MnNi2Pd9 [P4/mmm] by r2SCAN + SOC → magnetic anisotropy constant -0.28 MJ/m³, magnetic anisotropy energy -0.10 meV per magnetic atom, spin magnetisation 0.61 T
CaMgPtIn [Cmc21] by r²SCAN → mean Bader charge (Ca) 1.37 e, mean Bader charge (Mg) 1.43 e, mean Bader charge (Pt) -2.29 e, mean Bader charge (In) -0.52 e
sodium hexachlorostannate(IV) (Na2SnCl6) [P2_1/c] by r2SCAN+rVV10 → energy above hull 0.0 meV/atom, cohesive energy 3.17 eV/atom, density 2.89 g/cm³, formation energy with spin-orbit coupling -1.661 eV/atom
LiSrSeI [R-3m] by HSE06 → calculated band gap 4.03 eV
LaYAg [I4mm] by r²SCAN → volume 29.3 Å³/atom
Mg4Au2Sn [R-3m] by r²SCAN → elastic constant (C11) 100 GPa, elastic constant (C12) 57.5 GPa, elastic constant (C13) 39.0 GPa, elastic constant (C33) 73.7 GPa, elastic constant (C44) 21.4 GPa, elastic constant (C14) -14.3 GPa
La2NiZn [P21/m] by r²SCAN → elastic constant (C46) 1.0 GPa
BaSr3Sb2O [I4mm] by r2SCAN+rVV10 → distance to the next valence band 0.00 eV
RuAsTe [P2_1/c] by r²SCAN → elastic constant (C11) 246 GPa, elastic constant (C12) 65.4 GPa, elastic constant (C13) 65.2 GPa, elastic constant (C22) 306 GPa, elastic constant (C23) 57.4 GPa, elastic constant (C33) 260 GPa
Sr2RhAl2 [R-3m] by r²SCAN → mean Bader basin volume (Sr) 36.4 Å³, mean Bader basin volume (Rh) 40.8 Å³, mean Bader basin volume (Al) 19.1 Å³
Na2BaCeCl8 [P2/m] by r2SCAN+rVV10 → electrons per atom (filled shells, Ba 5p) 6.0, band centre from the valence band top (filled shells, Ba 5p) -10.63 eV, electrons per atom (filled shells, Ce 5d) 1.8, electrons per atom (filled shells, Ce 4f) 1.0, band centre from the valence band top (filled shells, Ce 4f) -1.58 eV, electrons per atom (filled shells, Cl 3p) 5.5
Nb2S2ICl [Imm2] by r2SCAN shifted to the HSE06 gap → refractive index at 589 nm (along a) 4.52, refractive index at 589 nm (along b) 2.80, refractive index at 589 nm (along c) 2.98
CaInVF6 [P312] by r2SCAN+U → energy of formation -3.18 eV/atom
CsUZrTe5 [Pmma] by r2SCAN+rVV10 → largest spin moment within a sphere 2.32 μB
Rb7DyFe6O2(PO4)8 [P-1] by r2SCAN+U → hole mass (at 21° from the normal to the ab plane) 37 m_e
YPdPt4Al2 [I4/mmm] by r²SCAN → nearest neighbours (Pt–Al) 2.57 Å, nearest neighbours (Y–Pd) 2.89 Å